{"compound": "Ba4AuSi22", "space_group": "Ama2, No. 40", "method": "r2SCAN", "average Bader volume per Ba atom [Å³]": 25.8, "average Bader volume per Au atom [Å³]": 26.1, "average Bader volume per Si atom [Å³]": 19.7}
{"compound": "KGdZnSe3", "space_group": "Cmcm", "method": "r2SCAN+rVV10 shifted to the HSE06 gap", "n (E ∥ a, λ = 589 nm)": 2.54, "index of refraction for b-polarized light (589 nm)": 2.38, "refractive index nc at 589 nm": 2.54}
{"compound": "Ba2Ca2P2S", "space_group": "I4/mmm, No. 139", "method": "r2SCAN+rVV10", "bulk elastic modulus [GPa]": 44}
{"compound": "NaTiO(AsO4)", "space_group": "P21/c", "method": "r2SCAN", "effective mass of holes at an angle of 6° to [101] [m_0]": 2.8, "effective mass of holes at an angle of 11° to [10−1] [m_0]": 7.0, "hole effective mass along the b axis [m_0]": 11}